At the harmonic transition-state theory on RPBE//rev-vdW-DF2 level, the reaction Rh(acac)(cod)* → Rh(acac)* + cod* on Rh(111) precovered with 5.7 NH per nm² (1.57 nm² cell, acac: acetylacetonate, cod: 1,5-cyclooctadiene) (remark: only an estimate, as no saddle converged; may be too fast, as any rise to the separated fragments isn't counted; the reactant is unbound in this method, so this means little) shows a log10 k_f(200 °C) in s⁻¹ of -10.8, a log10 k_f(300 °C) in s⁻¹ of -6.3 and a log10 k_f(400 °C) in s⁻¹ of -3.1. At the harmonic transition-state theory on r2SCAN+rVV10//rev-vdW-DF2 level, Co(acac)* → Co* + acac* on the Co/Si-terminated CoSi₂(110) surface (acac: acetylacetonate) (remark: the same calculation in rev-vdW-DF2 missed its lab check on barriers; the barrier may be too low, as DFT didn't follow the whole path) shows a log10 k_f(200 °C) in s⁻¹ of 4.6, a log10 k_f(300 °C) in s⁻¹ of 6.0, a log10 k_f(400 °C) in s⁻¹ of 6.9 and a base-10 logarithm of the per-site reverse rate constant in s⁻¹ at 300 °C and unit coverages of -0.3. At the harmonic transition-state theory on r2SCAN+rVV10//rev-vdW-DF2 level, the reaction MoCp(CO)2(NO)* → Mo(CO)2(NO)* + (Cp)* on Mo(110) precovered with 9.1 NH per nm² (1.75 nm² surface supercell) (remark: the same calculation in rev-vdW-DF2 missed its lab check on clean surfaces' barriers; the layer has a lower arrangement that the search missed; the layer rearranges into a higher form than its reference, and a lower one may exist; a lower path may have been missed; DFT didn't follow the whole path; may be too fast, as any rise to the separated fragments isn't counted) shows a log10 k_f(200 °C) in s⁻¹ of -32.5, a log10 k_f(300 °C) in s⁻¹ of -24.1, a log10 k_f(400 °C) in s⁻¹ of -18.2 and a log10 of the reactive sticking probability at 300 °C, assuming no blocking by the layer of 0.0. At the harmonic transition-state theory on rev-vdW-DF2 level, the reaction C2H2* → 2 CH* on Sc/Si-terminated ScSi(010) (axes c < a < b) (remark: this method missed its lab check on barriers) shows a log10 k_f(200 °C) in s⁻¹ of 0.2, a log10 k_f(300 °C) in s⁻¹ of 2.6, a log10 k_f(400 °C) in s⁻¹ of 4.3, a base-10 logarithm of the per-site reverse rate constant in s⁻¹ at 300 °C and unit coverages of 3.4 and a reactive sticking coefficient at 300 °C (log10) of 0.0. At the harmonic transition-state theory on RPBE//rev-vdW-DF2 level, cyclo[CH₂CH₂CH₂CH₂CH₂CH₂CH₂CH₂]* dissociating to cyclo[CH₂CH₂CH₂CH₂CH₂CH₂CH₂CH]* + H* on the θ-phase CuAl₂(101) surface with Al/Cu termination (remark: the reactant is unbound in this method, so this means little) shows a log10 k_f(200 °C) in s⁻¹ of -6.1, a log10 k_f(300 °C) in s⁻¹ of -2.9 and a log10 k_f(400 °C) in s⁻¹ of -0.7. At the harmonic transition-state theory on optB88-vdW//rev-vdW-DF2 level, the fragmentation of surface-bound Ni(CH₂CHCH₂)₂ into Ni(CH₂CHCH₂) and CH₂CHCH₂ adsorbates on Si-terminated NiSi₂(111) after preadsorption of 7.8 × 10¹⁴ Cl atoms/cm² (1.15 nm² surface supercell) (remark: the same calculation in rev-vdW-DF2 missed its lab check on clean surfaces' barriers; it may split as it lands; the surface itself rearranges; the layer rearranges into a higher form than its reference, and a lower one may exist; may be too fast, as any rise to the separated fragments isn't counted) shows a log10 k_f(200 °C) in s⁻¹ of 0.2, a log10 k_f(300 °C) in s⁻¹ of 2.1 and a log10 k_f(400 °C) in s⁻¹ of 3.4. At the harmonic transition-state theory on rev-vdW-DF2 level, CH₃N* → CH₂N* + H* on Si/Ti-terminated Ti₅Si₃(0001) (remark: this method missed its lab check on barriers; the program warned about an electronic state) shows a log10 k_f(200 °C) in s⁻¹ of 5.4, a log10 k_f(300 °C) in s⁻¹ of 6.7, a log10 k_f(400 °C) in s⁻¹ of 7.6 and a base-10 logarithm of the per-site reverse rate constant in s⁻¹ at 300 °C and unit coverages of 0.2. According to harmonic transition-state theory on r2SCAN+rVV10//rev-vdW-DF2, the loss of one H atom from adsorbed NH₃ to the Ru(0001) surface, leaving NH₂* and H*, at a C₂H₅ precoverage of 3.9 per nm² (1.02 nm² surface supercell) (remark: the same calculation in rev-vdW-DF2 missed its lab check on clean surfaces' barriers) has a log10 k_f(200 °C) in s⁻¹ of 0.7, a log10 k_f(300 °C) in s⁻¹ of 2.8, a log10 k_f(400 °C) in s⁻¹ of 4.4, a base-10 logarithm of the per-site reverse rate constant in s⁻¹ at 300 °C and unit coverages of -0.4 and a log10 of the reactive sticking probability at 300 °C, assuming no blocking by the layer of -6.2.